{"formula": "CNH2 on Ru(10-15)", "xc": "rev-vdW-DF2", "nearest-neighbour C_ads–Ru_surf distance [Å]": 2.13, "nearest-neighbour N_ads–Ru_surf distance [Å]": 2.27, "r(C–N) within the adsorbate [Å]": 1.46, "r(N–H) within the adsorbate [Å]": 1.03}
{"formula": "Zr2Al", "sg": "I4/mcm", "xc": "r2SCAN + spin-orbit coupling", "remark": "not checked against measurements", "AFS (sum of spin-up and spin-down) [Å⁻²]": 23.7, "⟨vF⟩ [×10⁵ m/s]": 3.72, "N(EF) [states/(eV atom)]": 0.921}